Within rev-vdW-DF2//r2SCAN+rVV10, the reaction Sn* + 4 F* + 2 HCOOH(g) → Sn vacancy + SnF2(HCOO)2(g) + 2 HF(g) at a top Sn atom (originally bonded to 6 F) on SnF4(001) (1.65 nm² cell) (remark: r2SCAN+rVV10 missed its lab check on which materials etch) is found to have an overall reaction energy per atom removed of 2.82 eV.

Within HSE06 + transition-state theory with r2SCAN prefactors, interstitial H in amorphous In-Zn oxide (In:Zn = 2:1) (168-atom sample no. 1) (remark: a learned potential made the glass; the activation energy is too high, to judge by measurements) is found to have a log10 of the defect's diffusivity in cm²/s (charge +1, at 100 °C) of -17.5.